r2SCAN+rVV10 gives Tl₂SrPbBr₆ in R3 an energy of mixing from TlPbBr3 and TlSrBr3 in the R3c structure of 4.187 meV/atom.